Computed values

- Fe$_{6}$Co$_{2}$PdPtNi$_{6}$ in Fmm2: EAM (force field) Hill-averaged shear modulus G$_{H}$ 50.61 GPa, modulus of elasticity (Hill average) 136.8 GPa, maximum zone-centre phonon frequency ω$_{max}$ of the modelled cell 295.1 cm^-1, Fe$_{3}$CoPtNi$_{3}$–Fe$_{3}$CoPdNi$_{3}$ mixing energy (Pmm2 endmembers as reference) 4.913 meV/atom, polycrystalline Poisson's ratio ν (Hill average) 0.352, longitudinal sound velocity v$_{l}$ (polycrystalline) 4.727 km s⁻¹
- hafnium cobalt copper germanide (Hf$_{2}$CoCuGe$_{2}$) in P3m1: PET-OMat-S (machine-learned potential) Hill-averaged shear modulus G$_{H}$ 77.97 GPa, modulus of elasticity (Hill average) 197.3 GPa, elastic stiffness coefficient c$_{11}$ 252.4 GPa, elastic stiffness coefficient c$_{12}$ 107.6 GPa, elastic stiffness coefficient c$_{13}$ 89.41 GPa, elastic stiffness coefficient c$_{33}$ 196.3 GPa
- Ca8Pd3Au3Zn2 in Fmm2: MACE-MPA-0 (machine-learned potential) Hill-averaged shear modulus G$_{H}$ 20.02 GPa, modulus of elasticity (Hill average) 51.85 GPa, maximum zone-centre phonon frequency ω$_{max}$ of the modelled cell 171.8 cm^-1, Ca$_{4}$Au$_{3}$Zn–Ca$_{4}$Pd$_{3}$Zn mixing energy (Pmm2 endmembers as reference) -5.796 meV/atom, polycrystalline Poisson's ratio ν (Hill average) 0.295, longitudinal sound velocity v$_{l}$ (polycrystalline) 3.512 km s⁻¹
- magnesium copper aluminum germanide (Mg$_{3}$CuAl$_{3}$Ge$_{2}$) in P$\bar{6}$2m: PET-OMat-S (machine-learned potential) Hill-averaged shear modulus G$_{H}$ 33.79 GPa, modulus of elasticity (Hill average) 87.19 GPa, elastic stiffness coefficient c$_{11}$ 120.8 GPa, elastic stiffness coefficient c$_{12}$ 57.53 GPa, elastic stiffness coefficient c$_{13}$ 37.81 GPa, elastic stiffness coefficient c$_{33}$ 117.8 GPa
- tantalum gallium carbide (Ta$_{2}$GaC) in R3m: SevenNet-0 (machine-learned potential) Hill-averaged shear modulus G$_{H}$ 51.60 GPa, modulus of elasticity (Hill average) 140.9 GPa, elastic stiffness coefficient c$_{11}$ 234.1 GPa, elastic stiffness coefficient c$_{12}$ 123.7 GPa, elastic stiffness coefficient c$_{13}$ 151.8 GPa, elastic stiffness coefficient c$_{33}$ 249.9 GPa
- Hf$_{5}$Mn$_{4}$Ru intermetallic in P4/mmm: MACE-MPA-0 (machine-learned potential) Hill-averaged shear modulus G$_{H}$ 81.88 GPa, modulus of elasticity (Hill average) 205.5 GPa, elastic stiffness coefficient c$_{11}$ 273.0 GPa, elastic stiffness coefficient c$_{12}$ 75.55 GPa, elastic stiffness coefficient c$_{13}$ 74.64 GPa, elastic stiffness coefficient c$_{33}$ 263.8 GPa
- Mg$_{6}$AgAl intermetallic in I4/mmm: EAM (force field) (remark: doubtful: it relaxed to a cell whose proportions differ from the given one's by over 8%) Hill-averaged shear modulus G$_{H}$ 15.38 GPa, modulus of elasticity (Hill average) 41.23 GPa, elastic stiffness coefficient c$_{11}$ 51.72 GPa, elastic stiffness coefficient c$_{12}$ 42.43 GPa, elastic stiffness coefficient c$_{13}$ 35.94 GPa, elastic stiffness coefficient c$_{33}$ 56.65 GPa
- Ti$_{4}$Ir$_{3}$ intermetallic in P$\bar{1}$: MACE-MPA-0 (machine-learned potential) (remark: doubtful) Hill-averaged shear modulus G$_{H}$ 37.11 GPa, modulus of elasticity (Hill average) 104.6 GPa, polycrystalline Poisson's ratio ν (Hill average) 0.409, longitudinal sound velocity v$_{l}$ (polycrystalline) 4.471 km s⁻¹, transverse elastic wave velocity in the polycrystal 1.754 km s⁻¹, elastic Debye temperature θ$_{D}$ 239.4 K
- Ga5AlP4As2 in Pm: DFT (PBEsol) Hill-averaged shear modulus G$_{H}$ 48.47 GPa, modulus of elasticity (Hill average) 120.9 GPa, polycrystalline Poisson's ratio ν (Hill average) 0.247, Vickers hardness predicted by an empirical model 7.319 GPa
- InAlGa2P3As in Pm: GFN1-xTB (tight binding) Hill-averaged shear modulus G$_{H}$ 31.92 GPa, modulus of elasticity (Hill average) 83.01 GPa, InGa$_{3}$P$_{3}$As–InAl$_{3}$P$_{3}$As mixing energy (Pm endmembers as reference) -29.74 meV/atom, polycrystalline Poisson's ratio ν (Hill average) 0.300, Vickers hardness predicted by an empirical model 4.820 GPa, longitudinal sound velocity v$_{l}$ (polycrystalline) 5.253 km s⁻¹
- Mg$_{4}$GaSn intermetallic in P4/mmm: PET-OMat-S (machine-learned potential) Hill-averaged shear modulus G$_{H}$ 20.03 GPa, modulus of elasticity (Hill average) 51.54 GPa, elastic stiffness coefficient c$_{11}$ 67.44 GPa, elastic stiffness coefficient c$_{12}$ 23.37 GPa, elastic stiffness coefficient c$_{13}$ 28.70 GPa, elastic stiffness coefficient c$_{33}$ 66.40 GPa
- manganese iron rhodium silicide (Mn$_{4}$Fe$_{7}$RhSi$_{4}$) in P$\bar{4}$3m: PET-OMat-S (machine-learned potential) Hill-averaged shear modulus G$_{H}$ 115.9 GPa, modulus of elasticity (Hill average) 302.5 GPa, maximum zone-centre phonon frequency ω$_{max}$ of the modelled cell 397.0 cm^-1, polycrystalline Poisson's ratio ν (Hill average) 0.305, longitudinal sound velocity v$_{l}$ (polycrystalline) 7.332 km s⁻¹, transverse elastic wave velocity in the polycrystal 3.882 km s⁻¹
- silver niobium oxide (AgNb$_{3}$O$_{8}$) in Cm: DFT (PBEsol) Hill-averaged shear modulus G$_{H}$ 42.53 GPa, modulus of elasticity (Hill average) 113.9 GPa, polycrystalline Poisson's ratio ν (Hill average) 0.339
- gallium germanide (Ga$_{5}$Ge) in Cmmm: SevenNet-0 (machine-learned potential) Hill-averaged shear modulus G$_{H}$ 2.34 GPa, modulus of elasticity (Hill average) 6.90 GPa, polycrystalline Poisson's ratio ν (Hill average) 0.476, longitudinal sound velocity v$_{l}$ (polycrystalline) 2.905 km s⁻¹, transverse elastic wave velocity in the polycrystal 0.621 km s⁻¹, elastic Debye temperature θ$_{D}$ 78.86 K
- ordered GaSe$_{0.375}$S$_{0.625}$ in Cm: PET-MAD-S 1.6+D3(BJ) (machine-learned potential) Hill-averaged shear modulus G$_{H}$ 20.28 GPa, modulus of elasticity (Hill average) 50.99 GPa, maximum zone-centre phonon frequency ω$_{max}$ of the modelled cell 360.0 cm^-1, GaSe–GaS mixing energy (P$\bar{6}$m2 endmembers as reference) 6.658 meV/atom, polycrystalline Poisson's ratio ν (Hill average) 0.257
- ordered Al$_{0.5}$Ga$_{0.5}$GeSe in P2/m: PET-OMat-S+D3(BJ) (machine-learned potential) Hill-averaged shear modulus G$_{H}$ 21.23 GPa, modulus of elasticity (Hill average) 53.27 GPa, maximum zone-centre phonon frequency ω$_{max}$ of the modelled cell 384.4 cm^-1, GaGeSe–AlGeSe mixing energy (R$\bar{3}$m endmembers as reference) -3.347 meV/atom, polycrystalline Poisson's ratio ν (Hill average) 0.255
- potassium indium telluride (KInTe$_{2}$) in I4/mcm: DFT (PBEsol) Hill-averaged shear modulus G$_{H}$ 11.72 GPa, modulus of elasticity (Hill average) 29.23 GPa, elastic stiffness coefficient c$_{11}$ 32.01 GPa, elastic stiffness coefficient c$_{12}$ 12.40 GPa, elastic stiffness coefficient c$_{13}$ 8.34 GPa, elastic stiffness coefficient c$_{33}$ 53.98 GPa
- titanium chromium carbide (TiCrC) in R3m: MACE-MPA-0 (machine-learned potential) Hill-averaged shear modulus G$_{H}$ 54.54 GPa, modulus of elasticity (Hill average) 147.1 GPa, elastic stiffness coefficient c$_{11}$ 310.4 GPa, elastic stiffness coefficient c$_{12}$ 123.5 GPa, elastic stiffness coefficient c$_{13}$ 128.5 GPa, elastic stiffness coefficient c$_{33}$ 159.6 GPa
- Ga4B2As5Sb in P3m1: DFT (PBEsol) Hill-averaged shear modulus G$_{H}$ 45.96 GPa, modulus of elasticity (Hill average) 115.2 GPa, elastic stiffness coefficient c$_{11}$ 138.5 GPa, elastic stiffness coefficient c$_{12}$ 44.46 GPa, elastic stiffness coefficient c$_{13}$ 39.47 GPa
- Rb$_{5}$KAsBi in P3m1: MACE-MPA-0 (machine-learned potential) Hill-averaged shear modulus G$_{H}$ 3.25 GPa, modulus of elasticity (Hill average) 8.79 GPa, maximum zone-centre phonon frequency ω$_{max}$ of the modelled cell 105.2 cm^-1, K$_{6}$AsBi–Rb$_{6}$AsBi mixing energy (P$\bar{6}$m2 endmembers as reference) 9.514 meV/atom, polycrystalline Poisson's ratio ν (Hill average) 0.354, longitudinal sound velocity v$_{l}$ (polycrystalline) 2.091 km s⁻¹
- Mg$_{8}$RuRh$_{3}$Ir$_{2}$Au$_{2}$ in Pm: PET-OMAD-S (machine-learned potential) Hill-averaged shear modulus G$_{H}$ 62.00 GPa, modulus of elasticity (Hill average) 159.3 GPa, maximum zone-centre phonon frequency ω$_{max}$ of the modelled cell 341.2 cm^-1, Mg$_{4}$Rh$_{2}$IrAu–Mg$_{4}$Ru$_{2}$IrAu mixing energy (R$\bar{3}$m endmembers as reference) -2.676 meV/atom, polycrystalline Poisson's ratio ν (Hill average) 0.285, longitudinal sound velocity v$_{l}$ (polycrystalline) 4.650 km s⁻¹
- Co$_{6}$Pt$_{2}$Ni intermetallic in C2/m: EAM (force field) Hill-averaged shear modulus G$_{H}$ 55.84 GPa, modulus of elasticity (Hill average) 152.5 GPa, polycrystalline Poisson's ratio ν (Hill average) 0.365, longitudinal sound velocity v$_{l}$ (polycrystalline) 4.562 km s⁻¹, transverse elastic wave velocity in the polycrystal 2.103 km s⁻¹, elastic Debye temperature θ$_{D}$ 310.5 K
- Co$_{5}$Cu$_{2}$ intermetallic in R$\bar{3}$m: MEAM (force field) Hill-averaged shear modulus G$_{H}$ 72.51 GPa, modulus of elasticity (Hill average) 193.4 GPa, elastic stiffness coefficient c$_{11}$ 309.6 GPa, elastic stiffness coefficient c$_{12}$ 145.7 GPa, elastic stiffness coefficient c$_{13}$ 135.5 GPa, elastic stiffness coefficient c$_{33}$ 291.0 GPa
- CrNi$_{5}$ intermetallic in P$\bar{6}$2m: SevenNet-l3i5 (machine-learned potential) Hill-averaged shear modulus G$_{H}$ 79.69 GPa, modulus of elasticity (Hill average) 214.9 GPa, elastic stiffness coefficient c$_{11}$ 343.9 GPa, elastic stiffness coefficient c$_{12}$ 184.4 GPa, elastic stiffness coefficient c$_{13}$ 163.8 GPa, elastic stiffness coefficient c$_{33}$ 414.2 GPa
- K$_{4}$Mg$_{4}$As$_{2}$BiSb in I4mm: PET-OMat-S (machine-learned potential) Hill-averaged shear modulus G$_{H}$ 14.95 GPa, modulus of elasticity (Hill average) 36.74 GPa, maximum zone-centre phonon frequency ω$_{max}$ of the modelled cell 281.3 cm^-1, K$_{2}$Mg$_{2}$AsBi–K$_{2}$Mg$_{2}$AsSb mixing energy (P4mm endmembers as reference) 0.439 meV/atom, polycrystalline Poisson's ratio ν (Hill average) 0.229, longitudinal sound velocity v$_{l}$ (polycrystalline) 3.578 km s⁻¹
- tantalum nickel phosphide (TaNi$_{2}$P$_{2}$) in P$\bar{3}$m1: PET-OMat-S (machine-learned potential) Hill-averaged shear modulus G$_{H}$ 60.67 GPa, modulus of elasticity (Hill average) 164.0 GPa, elastic stiffness coefficient c$_{11}$ 277.4 GPa, elastic stiffness coefficient c$_{12}$ 136.7 GPa, elastic stiffness coefficient c$_{13}$ 136.1 GPa, elastic stiffness coefficient c$_{33}$ 286.8 GPa
- lead bismuth oxide (PbBi$_{2}$O$_{6}$) in P$\bar{3}$1m: DFT (r2SCAN) Hill-averaged shear modulus G$_{H}$ 36.68 GPa, modulus of elasticity (Hill average) 96.46 GPa, elastic stiffness coefficient c$_{11}$ 184.0 GPa, elastic stiffness coefficient c$_{12}$ 101.3 GPa, elastic stiffness coefficient c$_{13}$ 56.34 GPa, elastic stiffness coefficient c$_{33}$ 81.80 GPa
- ordered YPTe$_{0.5}$Se$_{0.5}$ in P$\bar{1}$: PET-MAD-S 1.6 (machine-learned potential) Hill-averaged shear modulus G$_{H}$ 36.41 GPa, modulus of elasticity (Hill average) 92.47 GPa, maximum zone-centre phonon frequency ω$_{max}$ of the modelled cell 351.9 cm^-1, YPSe–YPTe mixing energy (P21/m endmembers as reference) 23.84 meV/atom, polycrystalline Poisson's ratio ν (Hill average) 0.270, longitudinal sound velocity v$_{l}$ (polycrystalline) 4.645 km s⁻¹
- titanium chromium copper telluride (Ti$_{2}$Cr$_{2}$CuTe$_{8}$) in Imm2: SevenNet-l3i5 (machine-learned potential) Hill-averaged shear modulus G$_{H}$ 12.53 GPa, modulus of elasticity (Hill average) 33.21 GPa, maximum zone-centre phonon frequency ω$_{max}$ of the modelled cell 237.8 cm^-1, Ti$_{4}$CuTe$_{8}$–Cr$_{4}$CuTe$_{8}$ mixing energy (F$\bar{4}$3m endmembers as reference) 0.136 meV/atom, polycrystalline Poisson's ratio ν (Hill average) 0.325, longitudinal sound velocity v$_{l}$ (polycrystalline) 2.807 km s⁻¹
- FeCoPt$_{6}$Ni$_{6}$ intermetallic in Cm: EAM (force field) Hill-averaged shear modulus G$_{H}$ 58.35 GPa, modulus of elasticity (Hill average) 158.7 GPa, maximum zone-centre phonon frequency ω$_{max}$ of the modelled cell 285.5 cm^-1, CoPt$_{3}$Ni$_{3}$–FePt$_{3}$Ni$_{3}$ mixing energy (R3m endmembers as reference) -1.546 meV/atom, polycrystalline Poisson's ratio ν (Hill average) 0.360, longitudinal sound velocity v$_{l}$ (polycrystalline) 4.166 km s⁻¹
- MgZn$_{5}$SSe$_{5}$ in Pm: SevenNet-l3i5+D3(BJ) (machine-learned potential) Hill-averaged shear modulus G$_{H}$ 20.20 GPa, modulus of elasticity (Hill average) 54.87 GPa, polycrystalline Poisson's ratio ν (Hill average) 0.358, longitudinal sound velocity v$_{l}$ (polycrystalline) 4.388 km s⁻¹, transverse elastic wave velocity in the polycrystal 2.062 km s⁻¹, elastic Debye temperature θ$_{D}$ 244.1 K
- ordered Hf$_{0.25}$Zr$_{0.75}$InN$_{2}$ in I4mm: PET-MAD-S 1.6 (machine-learned potential) Hill-averaged shear modulus G$_{H}$ 121.3 GPa, modulus of elasticity (Hill average) 301.9 GPa, maximum zone-centre phonon frequency ω$_{max}$ of the modelled cell 504.6 cm^-1, HfInN$_{2}$–ZrInN$_{2}$ mixing energy (P4/nmm endmembers as reference) -1.888 meV/atom, polycrystalline Poisson's ratio ν (Hill average) 0.244, longitudinal sound velocity v$_{l}$ (polycrystalline) 6.470 km s⁻¹